Calculated properties

Be3 Se4 Zn1 in P63mc, temperature: 300 | r²SCAN | largest eigenvalue of κ_lat (r2SCAN, phonon BTE, T = 300 K): 24.31 W/m·K | Tr(κ_L)/3 of the isotopically pure material at 300 K (BTE, r2SCAN functional): 25.18 W/m·K | four-phonon contribution to the total scattering rate of heat-carrying phonons at 300 K (BTE, r2SCAN): 5.4 % | phonon mean free path at which the normalized cumulative κ_L reaches 0.5 (BTE with r2SCAN, T = 300 K): 183.3 nm | lattice thermal conductivity along the a axis at 300 K from the Boltzmann transport equation with r2SCAN: 21.53 W/m·K | b-axis lattice thermal conductivity at 300 K from the Boltzmann transport equation with r2SCAN: 21.53 W/m·K
Cu2 I4 Zn1 in I-42m | r2SCAN+rVV10 | ΔE_f: -0.39 eV per atom
hafnium monosilicide in F-43m | HSEsol | magnetic moment per atom: 0.00 μ_B/atom
monoclinic zinc diarsenide | r²SCAN | K_0: 60 GPa [experimental value: bulk modulus 56 GPa]